Simulation summary

Mg3 Pr4 Rh2 (P2/m) / r²SCAN / crystal density: 5.76 g/cm3 / energy above the convex hull of competing phases: 31 meV per atom / DOS at the Fermi level: 0.61 per eV per atom
Cu1 O48 Si23 (C2) / r²SCAN / crystal density: 2.69 g/cm3 / energy above the convex hull of competing phases: 46 meV per atom / crystal binding energy relative to isolated atoms: 6.31 eV atom⁻¹